Calculated properties

SnAu2BaTe4 (#20) / DD-RSH-CAM with spin-orbit coupling / calculated lowest direct band-to-band transition energy minus band gap in DD-RSH-CAM 0.00 eV